When In2 Mg4 Pd1 (space group Cmmm) is calculated with r2SCAN, the Re(ε) at 633 nm is -8.1 and the Im(ε) at 633 nm is 22.
When N1 O6 Ta3 (space group Cm) is calculated with r2SCAN, the bulk modulus B is 214 GPa.
We ran r2SCAN+rVV10 on Ba2NiNpS5 (space group Cmc21) and found that its volume per atom is 25.6 A^3/atom.
When B4 Hf1 Mg1 (space group Immm) is calculated with r2SCAN, the EFG tensor eigenvalue Vzz for Mg is 0.73 ×10²¹ V/m², the (Vxx − Vyy)/Vzz at the Mg site is 0.79, the Mg quadrupolar coupling magnitude is 3.50 MHz, the highest zero-field quadrupole resonance frequency of the Mg nuclei is 0.958 MHz, the EFG tensor eigenvalue Vzz for Hf is -10.0 ×10²¹ V/m² and the (Vxx − Vyy)/Vzz at the Hf site is 0.92.